Computed values

monoclinic MgPb2HgTe4 (P2/m, no. 10) | GGA-PBEsol (remark: without LO-TO splitting) | highest Γ-point phonon frequency 180 1/cm